Calculated properties

The reaction O-Ni(acac)* + N2H4 → O-Ni(NHNH2)* + Hacac (co-reactant's ligand exchange; following O-H* + Ni(acac)2 → O-Ni(acac)* + Hacac; the grafted Ni is bonded to one O and one OH of the surface) on low-cristobalite SiO$_{2}$(101) with 4.9 single silanol groups per square nanometre (1.63 nm² simulation cell) was studied in rev-vdW-DF2//r²SCAN+rVV10 (remark: r2SCAN+rVV10 missed its lab check on barriers; a spin crossing wasn't calculated), where its activation barrier (largest rise from a minimum to a saddle) equals 1.24 eV, its transition-state energy (relative to the separated reactants) equals -0.66 eV, its reverse barrier (largest rise from a minimum to a saddle) equals 0.15 eV and its overall barrier (largest rise from any state to a later one, desorption included) equals 2.20 eV. Within rev-vdW-DF2//r²SCAN+rVV10, the reaction O-H* + O-TaCl4* → (O)2TaCl3* + HCl (later ligand exchange; following O-H* + TaCl5 → O-TaCl4* + HCl; the grafted Ta is bonded to one O of the surface; one surface proton has also moved) on amorphous Ta$_{2}$O$_{5}$ with an areal OH density of 4.7 groups/nm² (1.27 nm² simulation cell) (remark: r2SCAN+rVV10 missed its lab check on barriers; may be largely strain; one patch of a glass that a learned potential made) is found to have an activation barrier of 0.66 eV and a reverse barrier (from the adsorbed products) of 0.21 eV. The reaction B(CH3)3(g) → B(CH3)2* + CH3* (dissociative adsorption) at two bonded surface atoms (bare C and bare C) on diamond (110) face with all other surface sites capped by H atoms (1.07 nm² simulation cell) was studied in RPBE//r²SCAN+rVV10 (remark: r2SCAN+rVV10 missed its lab check on barriers; a higher saddle may lie on the way), where its activation barrier (from the adsorbed state) equals 1.94 eV, its transition-state energy (relative to the separated reactants) equals 2.22 eV, its reverse barrier equals 1.30 eV and its overall barrier (largest rise from any state to a later one) equals 2.22 eV. The etch step (*Ge)SiI3 + I(g) → *Ge• + SiI4(g) (I• breaking the last Si-Ge back bond, from the Si side) on Ge(111):H with one H per top Ge (in-plane supercell area: 1.25 nm2) was studied in rev-vdW-DF2//r²SCAN+rVV10 (remark: r2SCAN+rVV10 missed its lab check on barriers; a barrierless path may exist; semilocal DFT tends to lower or remove radicals' barriers), where its activation barrier (from the adsorbed state) equals 0.37 eV and its overall barrier (largest rise from any state to a later one, desorption included) equals 0.41 eV. Within RPBE//r²SCAN+rVV10, the ligand transfer F* + CF3COOH → CF3COO* + HF, which hands CF3COO to a top Li atom (originally bonded to 5 F) on LiF(100) surface (in-plane supercell area: 1.18 nm2) (remark: r2SCAN+rVV10 missed its lab check on barriers; a lower path may exist; no saddle was found; the barrier may be largely the molecule's release from another site; the ligand ends on another atom) is found to have an activation barrier (from the adsorbed state) of 0.93 eV. Within r²SCAN+rVV10, the ligand transfer F* + TiCl4 → Cl* + TiFCl3, which hands Cl to a top Zr atom (originally bonded to 6 F; already with 2 Cl in place of as many F) on beta-ZrF$_{4}$ (100) (in-plane supercell area: 1.54 nm2) (remark: this method missed its lab check on barriers; a higher saddle may lie on the way; other bonds change too; the barrier may be largely the molecule's release from another site; the saddle may be that of another motion) is found to have an activation barrier (from the adsorbed state) of 0.36 eV, a transition-state energy (relative to the separated reactants) of -0.49 eV, a reverse barrier (from an intermediate) of 0.45 eV and an overall barrier (largest rise from any state to a later one, desorption included) of 1.15 eV. The etch step *NH2 + *NH → *N + NH3(g) (NH3 forming from NH2 and a neighbouring NH; once the site has reacted with 3 HCl) on bare cubic TaN(100), distorted (in-plane supercell area: 1.54 nm2) was studied in RPBE//r²SCAN+rVV10 (remark: not checked against measurements; a higher saddle may lie on the way; its electronic state is in doubt; other bonds change too; the ideal slab's distortion is peculiar to this cell; the initial surface may have a lower form; the reference surface relaxed to a lower form; the saddle covers only a later part of the step), where its activation barrier equals 1.01 eV. The reaction Si-H* + FeCp2 → Si-Fe(C5H5)* + CpH (ligand exchange on a hydrogen-ended surface) on H-terminated Si(100)-(2×1) with one H per dimer atom (1.18 nm² simulation cell) was studied in rev-vdW-DF2//r²SCAN+rVV10 (remark: not checked against measurements; a spin crossing wasn't calculated), where its activation barrier (from the adsorbed state) equals 1.95 eV, its transition-state energy (relative to the separated reactants) equals 1.44 eV and its reverse barrier (from an intermediate) equals 0.17 eV. The reaction H(g) + CH3* → CH4(g) (abstraction by a radical) at a surface C atom at a step's edge on stepped 4H-SiC(0001) surface with bilayer steps, H-terminated except at the reaction site (H* on an C next to the site, 2.62 nm² cell) was studied in RPBE//r²SCAN+rVV10 (remark: r2SCAN+rVV10 missed its lab check on barriers), where its activation barrier (from the adsorbed state) equals 0.81 eV, its transition-state energy (relative to the separated reactants) equals 0.91 eV, its reverse barrier (from the adsorbed products) equals 2.69 eV and its overall barrier (largest rise from any state to a later one, desorption included) equals 0.91 eV. Within rev-vdW-DF2//r²SCAN+rVV10, the reaction N-H* + SiMe(OMe)3 → N-SiMe(OMe)2* + MeOH (first ligand exchange) on β-Si$_{3}$N$_{4}$(0001) slab with 6.0 NH$_{2}$ and 6.0 NH surface sites per nm² (computational cell spanning 1.50 nm^2) (remark: r2SCAN+rVV10 missed its lab check on barriers; a higher saddle may lie on the way) is found to have an activation barrier (from the adsorbed state) of 1.06 eV, a transition-state energy (relative to the separated reactants) of 0.45 eV, a reverse barrier (from the adsorbed products) of 0.61 eV and an overall barrier (largest rise from any state to a later one, desorption included) of 1.06 eV. Within rev-vdW-DF2//r²SCAN+rVV10, the ligand transfer F* + Al(CH3)3 → CH3* + AlF(CH3)2, which hands CH3 to a top In atom (originally bonded to 3 O and 3 F; already with 2 CH3 in place of as many F; already 2.7 Å from its original site) on fluorinated bixbyite In$_{2}$O$_{3}$(111) with 3.4 F/nm² (in-plane supercell area: 1.78 nm2) (remark: r2SCAN+rVV10 missed its lab check on barriers; a higher saddle may lie on the way; the reagent may bind far more strongly at the surface's O) is found to have an activation barrier (from the adsorbed state) of 0.63 eV. The etch step (*Ge)2(*GeCl)SiCl + H(g) → (*Ge)2SiHCl + *GeCl• (H• breaking the Si-Ge dimer bond, from the Si side) on Si$_{0.5}$Ge$_{0.5}$(100)(2×1) with two Cl per dimer (one on each atom) (initial bond lengths at the reacting Si: Si–Cl 2.04, Si–Ge 2.38, 2.39 and 2.46 Å, cleaved bond 2.46 Å, 1.22 nm² supercell) was studied in r²SCAN+rVV10 (remark: this method missed its lab check on barriers; for an etchant aimed at that atom, though a free one may go elsewhere; no saddle was found; one random arrangement of the alloy; semilocal DFT tends to lower or remove radicals' barriers), where its activation barrier (from the start of the path) equals 0.00 eV.